amorphous InGaZnO_x (In/Ga/Zn molar ratio 1/1/2), Zn atom (bonded to 4 O at 1.96 to 2.05 Å), defect-free, melt-quenched sample 5
functional: DFT (r2SCAN)
remark: such values missed their lab check; a learned potential made the glass
⁶⁷Zn NQCC (C_Q): 22.5 MHz
EFG tensor asymmetry: 0.66

amorphous Al2O3 surface at a coverage of 7.2 F atoms per nm², surface Al atom (bonded to F and 2 O, and to F of the adsorbate; 1.0 Å below the adsorbate-free surface's top heavy atom) beside intact adsorbed WF6, coverage 0.90 × 10¹⁴ cm⁻²
functional: r2SCAN on r2SCAN+rVV10 geometries
remark: one small patch, and a learned potential made the glass; the surface is metastable, as it has a lower form; a bond of the surface opens
Bader charge on Al in the ground state: 2.50 e
Bader atomic charge q(Al) in the core-hole final state, hole charge counted: 3.03 e

bare Si(100), with buckled dimers (p(2×2)), C atom (in C4H13N2Si; bonded to 3 H and N; C-N 1.49 Å; one of 3 alike) of reacted SiH(NMe2)3 (split into C4H13N2Si (on Si) and C2H6N (on Si)), coverage 0.85 per nm²
functional: r2SCAN+rVV10
remark: other products may be lower
bond length d(C-H): 1.09 Å
height relative to the topmost heavy atom of the surface before adsorption: 2.4 Å

gas-phase ion-pair formation e⁻ + NiCl2(py) → NiCl(py)⁺ + Cl⁻ + e⁻, py: pyridine
functional: PBE0-D3(BJ)//ωB97X-D3(BJ)
remark: not checked against measurements
thermodynamic threshold (T = 0 K): 7.11 eV

OH-terminated amorphous SiO2 (4.1 OH nm⁻²), reaction O-H* + Ru(EtCp)(dmpd) → O-Ru(EtCp)* + Hdmpd (Ru(EtCp)(dmpd) = (2,4-dimethylpentadienyl)(ethylcyclopentadienyl)ruthenium) at a full inhibitor layer of acetic acid (bound by AcOH + OH* → C2H3O2* + H2O; 3.4 per nm²), 1.45 nm² surface unit cell, gas-phase pressure of 10 Pa
functional: transition-state theory on r2SCAN+rVV10
remark: not checked against measurements; crowded by its periodic images; from a constrained structure, not a true saddle; one patch of a glass that a learned potential made; the slab has a lower form; with estimated vibrations
E_a(from adsorbed state, 250 °C) in the Arrhenius rate law: 1.66 eV
log10 of the attempt frequency for reaction from the adsorbed state in s⁻¹ at 250 °C: 13.4
log10(k/s⁻¹) from the adsorbed state at 250 °C: -2.7

the gas-phase reaction V(NHMe)4 → V(NHMe)3 + NHMe
functional: a collision-limit estimate on ωB97M(2)//PBE0-D3(BJ)
remark: not checked against measurements
upper-limit estimate of log10(k_∞ / s⁻¹) at T = 200 °C: -15.8
upper-limit estimate of log10(k_∞ / s⁻¹) at T = 300 °C: -9.5
upper-limit estimate of log10(k_∞ / s⁻¹) at T = 400 °C: -5.1

gaseous RhH2(SiH3)(CO)3
functional: ωB97X-D3(BJ)
μ: 2.21 D

the reaction Si3H8* → SiH3SiHSiH3* + H* on Ru/Si-terminated CsCl-type RuSi(110)
functional: optB88-vdW//rev-vdW-DF2
remark: not checked against measurements; an adsorbate has partly split; a bond is so stretched that an adsorbate may be little more than its pieces
energy of reaction with all species adsorbed separately: 0.49 eV

bare Ru(0001), (ethylcyclopentadienyl)(pyrrolyl)ruthenium adsorbed on a full inhibitor layer of butanethiol (bound by BuSH → C4H9S* + ½ H2; 5.7 per nm²), less one molecule per cell,, 1.57 nm² cell
functional: transition-state theory on rev-vdW-DF2//r2SCAN+rVV10
remark: not checked against measurements; with estimated vibrations
150 °C rate constant for desorption as the intact molecule, as log10(k/s⁻¹): 12.5

Pd grown pseudomorphically on Au(110), 3-layer film
functional: r2SCAN+rVV10
Φ: 4.82 eV
minimum interatomic distance between the first monolayer and substrate Au: 2.77 Å
Bader charge per atom in the first layer: 0.06 e
unsigned Hirshfeld spin moment per atom in the outermost layer: 0.41 μ_B
top-layer d-band center, ε_d − E_F: -1.67 eV

monoclinic (P21/c) HfO2 with Co on 3.12% of the cation sites and compensating vacancies on 1.56% of the O sites, stress-free, one quasi-random Hf31CoO63 cell
functional: r2SCAN+rVV10
remark: not checked against measurements
isotropic aggregate bulk modulus, (K_V + K_R)/2: 195 GPa
VRH shear modulus: 99 GPa

gas-phase electron-impact dissociative ionization e + InCl2(NC4H8) → InCl2⁺ + NC4H8 + 2e, ligand: pyrrolidino
functional: B2GP-PLYP-D3(BJ)//ωB97X-D3(BJ)
remark: not checked against measurements
thermodynamic threshold (T = 0 K): 10.51 eV

α-Ti (space group #194)
functional: PBEsol + Boltzmann transport
remark: the lattice has imaginary phonons at 295 K in one or more functionals; the mean free path is too short for Boltzmann transport to be reliable
electron-phonon resistivity at 295 K along [100]: 49.0 μΩ-cm
c-axis phonon-limited resistivity at 295 K: 47.0 μΩ-cm
orientationally averaged phonon-limited resistivity at 295 K: 48.3 μΩ-cm

clean Pt(111), one impact of a neutral 6.8 eV Xe atom, 45° off-normal incidence, aimed along a line 0.92 Å from one top-layer Pt atom and 1.05 Å from another, substrate temperature 0 K, depths relative to the highest substrate atom, negative above it
functional: r2SCAN molecular dynamics
remark: one trajectory, not a mean
substrate kinetic energy E_k at 123.1 fs: 1.11 eV
substrate kinetic energy E_k at 140.4 fs: 2.43 eV
substrate kinetic energy E_k at 199.7 fs: 1.52 eV
substrate kinetic energy E_k at 228.5 fs: 1.15 eV
substrate kinetic energy E_k at 257.2 fs: 1.38 eV
substrate kinetic energy E_k at 315.1 fs: 1.58 eV

bare monoclinic HfO2(-111), ligand transfer O* + CF4 → O-CF3* + F*, which hands F to a top Hf atom (originally bonded to 6 O), 1.31 nm² cell
functional: HSE06-D3(BJ)//r2SCAN+rVV10
remark: not checked against measurements; the ligand ends on another atom
energy change of reaction from isolated reactants to product, best site found: -2.42 eV

an O vacancy near the interface of amorphous HfO2 on amorphous InGaZn4O7, 6.6 Å into the amorphous InGaZn4O7 from interface 2, at a site bonded to 1 Ga + 1 In + 2 Zn, Fermi level at the VBM of amorphous InGaZn4O7, against O2 molecules
functional: hybrid DFT (HSE06)
remark: one site in one model; not checked against measurements
defect formation energy E_f for q = +1: 1.92 eV
defect formation energy E_f for q = 0: 3.90 eV